Calculations on the reaction 6 Al(C2H5)3(g) + 1/2 [ScI3]2(g) → Al3Sc(s) + 3 Al(C2H5)2I(g) + 12 C2H4(g) + 6 H2(g) with ωB97M(2) with measured sublimation enthalpies and rev-vdW-DF2's formation energy of the solid (remark: the same calculation in ωB97M-V missed its lab check) yield a ΔH(298 K) of reaction of 9.60 eV.
With rev-vdW-DF2, we obtain for Pb_S defect in a free-standing 2H-WS2 monolayer (remark: such values missed their lab check) a transition level ε(2+/1+) measured from the VBM of -0.71 eV, a transition level ε(2+/1+) measured down from the CBM of 2.57 eV, a CTL (+2/+1) w.r.t. vacuum of -6.64 eV, a transition level ε(1+/0) measured from the VBM of 0.29 eV, a transition level ε(1+/0) measured down from the CBM of 1.58 eV and a CTL (+1/0) w.r.t. vacuum of -5.64 eV.
Calculations on interstitial Cr at the 30° Shockley partial in Si (space group Fd-3m) (Burgers vector 1/6⟨112⟩, line along ⟨110⟩, glide plane (111), core structure: glide set, with its core atoms paired along the line, one defect per 15.4 Å of line) with r²SCAN (remark: not checked against measurements) yield a charge transition level ε(+1/0) in the bulk, relative to the VBM of 0.71 eV.
Calculations on gaseous ZrH2 with ωB97M-V//PBE0-D3(BJ) (remark: a ground state's spin is unsure) yield a ΔE(BS singlet − triplet) of 9.2 kJ/mol.
With LDA, we obtain for antipolar orthorhombic (Pbca) Hf0.5Zr0.5O2 with S on 3.12% of the anion sites (stress-free, one quasi-random Hf16Zr16O62S2 cell) (remark: not checked against measurements) an energy relative to the polar orthorhombic Pca2_1 phase of -21.6 meV per formula unit.
Calculations on the Si–Cu pair (neutral atoms, isolated) (lowest-lying state found, classical elastic scattering, repulsive part of the interaction, Si initially at rest, vs. Cu lab kinetic energy) with scalar-relativistic r2SCAN (remark: not checked against measurements) yield a nuclear stopping cross section per target atom at a projectile energy of 326 eV of 394 eV Å², a nuclear stopping cross section per target atom at a projectile energy of 979 eV of 726 eV Å², a nuclear stopping cross section per target atom at a projectile energy of 3263 eV of 1220 eV Å² and a nuclear stopping cross section per target atom at a projectile energy of 9788 eV of 1700 eV Å².
Calculations on an O atom (bonded to 2 Ga and 2 Zn; 2.90 Å from the defect) at an O vacancy holding one H (charge +1; as H on metal; the missing O was bonded to 3 In and 1 Ga; nearest metals Ga at 1.8 Å, In at 2.4 Å, In at 2.5 Å, In at 2.5 Å and Ga at 3.6 Å) in amorphous In-Ga-Zn oxide (In:Ga:Zn = 2:1:2) with LAK on r2SCAN geometries (remark: such values missed their lab check; a learned potential made the glass) yield a C_Q (e²qQ/h) of ¹⁷O of 2.41 MHz.
With HSE06-D3(BJ)//r2SCAN+rVV10, we obtain for MoCl5 adsorbed on a full inhibitor layer of 3-hexyne (bound by hexyne + H* → C6H11*; 2.5 per nm²) on amorphous HfO2 with 6.7 OH per nm² (1.19 nm² cell) (remark: not checked against measurements; one patch of a glass that a learned potential made; the adsorbed precursor is ionized, so this holds only at about one per cell) a non-dissociative adsorption energy (negative if bound) of -1.41 eV.
With scalar-relativistic CCSD(T), we obtain for the C–Ag pair (neutral atoms, isolated) (most stable electronic state found within the spin-unrestricted approach) (remark: unlike r2SCAN's) a number of spin-up minus spin-down electrons with the atoms 1 Å apart of 1, a number of spin-up minus spin-down electrons with the atoms 1.1 Å apart of 1, a number of spin-up minus spin-down electrons with the atoms 1.2 Å apart of 1, a number of spin-up minus spin-down electrons with the atoms 1.3 Å apart of 1, a number of spin-up minus spin-down electrons with the atoms 1.4 Å apart of 1 and a number of spin-up minus spin-down electrons with the atoms 1.5 Å apart of 1.
With r2SCAN+rVV10, we obtain for initially bare Cu(111), after adsorbing 9.1 Br per nm² (0.66 nm² cell) (remark: a rebuilt layer, which a real surface needn't reach) an avg. Bader partial charge, added Br on 4 Cu of -0.38 e and a mean Br-Cu bond length for added Br bonded to 4 Cu of 2.528 Å.
With rev-vdW-DF2, we obtain for In_5 on hydroxylated α-Al2O3(0001) (15.3 bridging OH nm⁻²) (unreacted on the surface) (remark: the same calculation in r2SCAN+rVV10 missed its lab check; the flat form isn't level) an energy of the heaped or upright form less the flat-lying form of -0.05 eV.
With r2SCAN with semicore states, we obtain for an O atom (bonded to 2 In and 1 Ga at 1.87 to 2.08 Å) in amorphous InGaZnO_x (In/Ga/Zn molar ratio 1/4/1) (sample 2, generated by quenching, no defect introduced) (remark: such values missed their lab check; a learned potential made the glass) a C_Q (e²qQ/h) of ¹⁷O of 4.48 MHz.
With DD-PBE0 on HSE06 geometries, we obtain for a nearest-neighbor B(Al)–V(Al) pair in 2H-aluminium nitride (charge 0, spin 3/2, about C1 symmetry, nucleus: N with 1 B at 1.59 Å and 2 Al at 1.93 to 1.94 Å, with the most spin) a ¹⁴N isotropic hyperfine coupling constant of 9.69 MHz, an axial part b of the ¹⁴N hyperfine interaction (A∥ = a_iso + 2b) of 12.3 MHz, a ¹⁴N quadrupole coupling constant e²qQ/h of 4.42 MHz and a spin-up minus spin-down electron count in the atom's Voronoi cell of 0.783 electrons.
With PBE0-D3(BJ)/SMD//B3LYP-D4, we obtain for the Si(NH2)2F-NHSiH3 + H2SO4 reaction in water (Si–N bond breaking, silicon nitride cluster model) (microsolvated by 3 additional H2O, c(preassociated etchant) = 1 mol/L, associative path) (remark: this method missed its lab check) a relative Gibbs energy of the pre-reactive complex (25 °C, separated reactants as zero) of -16.6 kJ/mol, a free energy of the Si–O bond-forming transition state TS1 relative to the isolated reactants at 25 °C of -5.2 kJ/mol, a relative Gibbs energy of intermediate 1 (adduct, 25 °C, separated reactants = 0) of -31.9 kJ/mol, a ΔG of the second intermediate vs. separated reactants (adduct, 25 °C) of -48.3 kJ/mol, a G(INT3, adduct) − G(separated reactants) at 25 °C of -84.8 kJ/mol and a Gibbs energy change from the isolated reactants to the fourth transition state (silicon–oxygen bond formation) at 25 °C of -51.9 kJ/mol.
With RPBE, we obtain for B diffusing interstitially in rock-salt zirconium mononitride (space group #225) (path: the lowest for long-range travel) (remark: not checked against measurements) a barrier height for migration of 2.43 eV.
Calculations on an O atom (bonded to 2 In and 2 Ga at 1.91 to 2.18 Å) in amorphous InGaZnO_x (In/Ga/Zn molar ratio 1/3/2) (sample 5, generated by quenching, no defect introduced) with LAK on r2SCAN geometries (remark: such values missed their lab check; a learned potential made the glass) yield a C_Q (e²qQ/h) of ¹⁷O of -0.74 MHz.
Calculations on a surface O atom (bonded to Ru, and to C of the adsorbate; 1.0 Å above the adsorbate-free surface's top heavy atom) beside intact adsorbed 1,3-dimethylimidazol-2-ylidene on O-precovered Ru(0001) (0.25 ML, hcp sites, 2×2) (coverage = 0.99/nm2) with r2SCAN+rVV10 (remark: a bond of the surface opens) yield an oxygen–ruthenium bond length of 2.25 Å and an O–C(ads) bond length of 1.25 Å.
Calculations on AlCl3 on GaN(10-10) with every top Ga capped by one NH2 and every top N capped by one H (molecular adsorbate, areal density 1.01 nm⁻²) with r2SCAN+rVV10 yield a minimum Al-N distance between adsorbate Al and surface N of 1.95 Å, a N-H(surf)···Cl hydrogen bond length (shortest, H···Cl) of 2.37 Å and a largest adsorption-induced change in Al-Cl bond length of 0.317 Å.
Calculations on acetic acid adsorbed on fluorinated bixbyite In2O3(111), with 3.4 bridging F per nm² (molecular adsorbate, areal density 0.56 nm⁻²) with HSE06-D3//r2SCAN+rVV10 (remark: not checked against measurements) yield an E_slab+ads − E_slab − E_ads,free of -1.52 eV.
Calculations on the gas-phase silylation reaction MoO2Br2 + SiH4 → MoO2(SiH3)Br + HBr with PW6B95-D3(BJ)//ωB97X-D3(BJ) (remark: not checked against measurements) yield an enthalpy barrier at 298 K with respect to the free reactants on the singlet potential energy surface of 157.1 kJ/mol.
With HSE06 ΔSCF on r2SCAN+rVV10 geometries, we obtain for a C atom (in C16H41N4Nb; bonded to 2 H, N and C; C-N 1.46 Å, C-C 1.53 Å; one of 5 alike) of reacted Nb(NtBu)(NEt2)3 (turned into C16H41N4Nb (with H2 from the slab, on O)) on α-cristobalite SiO2 (101) with silanol number α_OH = 4.9 nm⁻² (single silanols) (coverage = 0.61/nm2) (remark: not checked against measurements; other products may be lower) a core-level C 1s binding-energy shift (relative to C bonded to 2 H, N and C in gaseous Nb(NtBu)(NEt2)3) of 0.78 eV.
With r2SCAN+rVV10, we obtain for an isolated Pt atom on bare Ge(100) with tilted surface dimers in p(2×2) order (reactive adsorption included) (remark: this method missed its lab check; an atom lies within the surface; it reacts with the surface, and a lower structure may well be missing) a single-atom adsorption strength relative to the gas-phase atom (higher = more strongly bound) of 5.15 eV.
With r2SCAN+rVV10, we obtain for a shorted capacitor of polar (Pca21) Hf0.5Zr0.5O2 (001) between Ti-ended TiN(111) electrodes (8 cation planes thick, ordered alloy, rock-salt TiN strained to fit the film, abrupt single-domain model, polarization counted from cubic fluorite, planes counted from the interface that the polarization points away from) (remark: not checked against measurements; the film became distorted at an interface) a local density of states at the Fermi energy in cation plane 1 of 0.24 per eV per cation, a local density of states at the Fermi energy in cation plane 2 of 0.014 per eV per cation, a local density of states at the Fermi energy in cation plane 3 of 0.0020 per eV per cation, a local density of states at the Fermi energy in cation plane 4 of 0.00033 per eV per cation, a local density of states at the Fermi energy in cation plane 5 of 0.0012 per eV per cation and a local density of states at the Fermi energy in cation plane 6 of 0.015 per eV per cation.
With r²SCAN, we obtain for sulfur at the Σ3 (111) coherent twin boundary with a [1-10] tilt axis in fcc rhodium (on Rh sites, solute coverage 5.33 atoms/nm²) a shortest S-Rh contact of 2.31 Å, a net atomic charge of the S solute from Bader analysis of -0.34 e and an extra boundary-normal displacement of the grains compared with the clean boundary (positive = expansion) of 0.06 Å.